{"compound": "amorphous InGaZnO4", "system": "O atom (bonded to 2 Ga and 1 Zn; 3.42 Å from the defect) at interstitial H (charge +1; as a hydroxyl; nearest metals Ga at 2.6 Å, In at 2.6 Å, Zn at 2.6 Å, Zn at 2.9 Å and Ga at 3.2 Å)", "method": "HSE06 on r2SCAN geometries", "remark": "such values missed their lab check; a learned potential made the glass; includes a lasting rearrangement of the glass", "¹⁷O quadrupolar coupling constant C_Q [MHz]": 5.25}
{"compound": "amorphous In-Ga-Zn oxide (In:Ga:Zn = 10:1:1)", "system": "O atom (bonded to 2 In and 1 Ga at 1.85 to 2.15 Å), defect-free, quenched sample 4", "method": "HSE06 on r2SCAN geometries", "remark": "such values missed their lab check; a learned potential made the glass", "¹⁷O quadrupolar coupling constant C_Q [MHz]": 4.92}